Computed values

Q: What does TM give for the (110) surface of IrInO4 in I41md (9.3 Å film)?
A: The EA is 6.1 eV.

Task: estimate the GGA-PBEsol result for the (0001) WCuAl surface in P3112 (slab thickness = 6.4 Å).
Answer: vacuum work function 4.6 eV

Task: estimate the r²SCAN result for a neutral Cu antisite on the S site (Cu(S)) in KCuS in P63/mmc (24-atom supercell, elemental reference states).
Answer: ΔEf 4.7 eV

Q: What does GGA-PBEsol give for Cu2AgIn2Sn in P-4m2?
A: The near-Fermi-level density of states (DOS, window half-width ≈ 0.4 eV) is 0.341 states/eV per atom.